Computed values

Q: What does DFT-r2SCAN give for substitutional W on Si sites at the (011) twin boundary in C54 TiSi2 (0.88 solute atoms per square nanometre, a-axis shortest, c-axis longest) (remark: not checked against measurements)?
A: The segregation energy from the same sort of site in bulk TiSi2 (negative if bound) (most stable site) is -0.32 eV.